At the r2SCAN+SOC level, WCuAl (0001) (P3$_{1}$12) (film 8.5 angstroms in thickness) shows a work function of 4.54 eV.

At the rMS-RPBEl level, TiTaMnIr (110) (F$\bar{4}$3m) (film 8.7 angstroms in thickness) shows a work function of 4.46 eV.

According to HSE06, the (110) surface of FePt4Zn (P4/mmm) (5.8 Å film) has a work function of 5.09 eV.

According to PBEsol, RhPtCu$_{4}$ (110) (P4/mmm) (film 7.7 angstroms in thickness) has a work function of 5.07 eV.